First-principles data

According to r2SCAN on r2SCAN+rVV10 geometries, a C atom (bonded to O and 2 C; one of 2 alike) of intact adsorbed 2,2,6,6-tetramethyl-3,5-heptanedione (enol) on clean Cu(111) surface (adsorbate coverage of 0.67 per nm²) has a ground-state partial charge on C from Bader analysis of 0.80 e, a C Bader charge (core-hole state, incl. hole charge) of -0.37 e, a ΔN_Bader of the adsorbate (core-hole state minus ground state, overestimates charge transfer) of 0.95 and a range of initial-state C 1s core-level shifts among like atoms (max − min) of 0.09 eV.
At the r2SCAN on r2SCAN+rVV10 geometries level, a C atom (in C11H10Co2O5; bonded to 2 C and 2 Co) of the adsorbed product of the step CCTBA → CO* + C11H10Co2O5* (CCTBA dissociates at its Co-C bond) on bare α-Al2O3(0001) (coverage 0.73 per nm²) (remark: the product may have lower forms) shows a ground-state partial charge on C from Bader analysis of -0.26 e, a C Bader charge (core-hole state, incl. hole charge) of -1.17 e and a ΔN_Bader of the adsorbate (core-hole state minus ground state, overestimates charge transfer) of 0.20.
At the r2SCAN level, interstitial Rh in 4H-SiC (P63mc) (4H polytype, charge +3) shows a C Bader charge averaged over 3 atoms of the type with the lower signed value among 2 types 2.2 Å from the defect center of -2.47 e, an average Bader charge of 3 C atoms 2.2 Å from the defect center (higher-valued of 2 types at that distance) of -2.38 e, an average Bader charge of 3 Si atoms 2.2 Å from the defect center of 2.67 e, an average Bader charge of 3 Si atoms 2.7 Å from the defect center of 2.73 e and an average Bader charge of 3 Si atoms 3.6 Å from the defect center of 2.73 e.
At the r2SCAN on r2SCAN+rVV10 geometries level, a C atom (bonded to 2 H, C and Al; one of 2 alike) of intact adsorbed AlEt3 on bare, unpassivated (101) surface of the anatase polymorph of TiO2 (adsorbate coverage of 0.86 per nm²) (remark: at best metastable, as a reacted form is lower) shows a ground-state partial charge on C from Bader analysis of -0.63 e, a C Bader charge (core-hole state, incl. hole charge) of -1.30 e, a ΔN_Bader of the adsorbate (core-hole state minus ground state, overestimates charge transfer) of 0.14 and a range of initial-state C 1s core-level shifts among like atoms (max − min) of 0.06 eV.
According to r2SCAN on r2SCAN+rVV10 geometries, a C atom (bonded to 3 H and N; one of 8 alike) of intact adsorbed Zr(NMe2)4 on dehydrated amorphous SiO2 surface exposing strained silicon atoms and bearing 1.4 free OH groups per square nanometer (adsorbate coverage of 0.69 per nm²) (remark: one small patch, and a learned potential made the glass; the surface is metastable, as it has a lower form) has a ground-state partial charge on C from Bader analysis of 0.31 e, a C Bader charge (core-hole state, incl. hole charge) of -0.80 e, a ΔN_Bader of the adsorbate (core-hole state minus ground state, overestimates charge transfer) of 0.11 and a range of initial-state C 1s core-level shifts among like atoms (max − min) of 0.83 eV.
At the r2SCAN on r2SCAN+rVV10 geometries level, a C atom (in C4H10AlO; bonded to H, O and 2 C) of reacted AlMe2(OiPr) (split into C4H10AlO (on Hf and O) and CH3 (on Hf)) on pristine (001) facet of m-HfO2 (adsorbate coverage of 0.95 per nm²) (remark: the surface is metastable, as it has a lower form; other products may be lower) shows a ground-state partial charge on C from Bader analysis of 0.49 e, a C Bader charge (core-hole state, incl. hole charge) of -0.62 e and a ΔN_Bader of the adsorbate (core-hole state minus ground state, overestimates charge transfer) of 0.14.
At the r2SCAN on r2SCAN+rVV10 geometries level, a C atom (in C8H21N2Si; bonded to N and 3 C; one of 2 alike) of reacted SiH2(NHtBu)2 (split into C8H21N2Si (on O) and H (on Mo)) on Mo(110), with half a layer of O in threefold hollows (2×1) (coverage 0.55 per nm²) (remark: other products may be lower) shows a ground-state partial charge on C from Bader analysis of 0.41 e, a C Bader charge (core-hole state, incl. hole charge) of -0.68 e, a ΔN_Bader of the adsorbate (core-hole state minus ground state, overestimates charge transfer) of 0.21 and a range of initial-state C 1s core-level shifts among like atoms (max − min) of 0.15 eV.